Computed values

GdAuAl4Ge2 in R-3m was studied in r2SCAN meta-GGA, where its Au–Al nearest-neighbor distance equals 2.56 angstrom, its Al–Ge nearest-neighbor distance equals 2.58 angstrom and its Gd–Ge nearest-neighbor distance equals 3.00 angstrom.